DFT results

## (2×1)-reconstructed Ge(100) surface with one OH/H pair on every dimer and all OH on the same side of the row, etch step (*Ge)2(*GeH)Ge(OH) + H2O(g) + H2O(g) → (*Ge)(*GeH)Ge(OH)2 + *GeH + H2O(g) (H2O breaking the Ge-Ge back bond, with a second H2O as the proton's relay), at the Ge coordinated before reaction to one O (1.80 Å) and three Ge (2.44, 2.45, 2.52 Å), the 2.45 Å bond breaking, 1.28 nm² cell
RPBE//r2SCAN+rVV10 results
remark: r2SCAN+rVV10 missed its lab check on barriers
activation energy Ea with respect to the adsorbed reactant state: 2.05 eV
TS energy relative to isolated reactants: 1.52 eV
transition-state energy relative to the adsorbed products: 0.81 eV